Simulation summary

HSEsol gives the (110) surface of Ag4Zn [C2/m] (10.2 Å film) a work function of 4.07 eV.
r2SCAN+rVV10 gives the Pt_Ti[0] defect in TiPtSTe₃ [P3m1] (24-site supercell, all Δμ = 0 relative to the elemental phases) (remark: doubtful: it includes the strain energy of another functional's geometry) a formation enthalpy of 2.53 eV.
PBEsol predicts that Zn₄STeSe₂ [Pm] has an electron effective mass m* of 0.11 m_e.
r2SCAN predicts that the Rh2O3(II)-type Ga₂O₃ (100) surface (3.7 Å slab) has a surface energy of 1.43 J/m².
HSE06 gives Sn₇Ge₂Si₅ [Imm2] a density of states within about 0.4 eV of the Fermi energy of 0.056 states/eV per atom.
HSEsol predicts that the MgSnBi₂ (110) surface [I4̄2d] (7.1 Å slab) has a computed energy gap of 0.44 eV.
PBEsol predicts that the ScPd₄As₂ (001) surface [P4₂/mnm] (4.0 Å slab) has a surface energy of 1.29 J/m².
rVV10 predicts that SnW₂MoS₈ [P6̄m2] has a density of states within about 0.4 eV of the Fermi energy of 0.089 states/eV per atom.
EV93 predicts that an isolated sheet of Pt₂SSe₃ (remark: doubtful) has an IP of 5.60 eV.
PBEsol predicts that the Sn_Ge defect in Sr₂AlGeAs [P1̄] (sublattice concentration 1/6) has a substitution energy of -0.14 eV.
BEEF-vdW gives the Ba₂RhNi (112̄0) surface [R3m] (6.4 Å slab) a density of states within about 0.2 eV of the Fermi energy of 0.953 states/eV per atom, a degree of spin polarisation around EF of -11.20 % and a maximum local spin moment of 0.109 μ_B.
r2SCAN predicts that the YbAuSb (101̄0) surface [P6₃mc] (16.1 Å slab) has a surface energy of 0.92 J/m².